At the r2SCAN meta-GGA level, interstitial Fe in diamond-cubic Ge in Fd-3m (neutral, 2 unpaired electrons) shows a distance from Fe to Ge (the 4 nearest Ge) of 2.49 Å and a distance from Fe to Ge (the 5th to 10th nearest Ge) of 2.87 Å.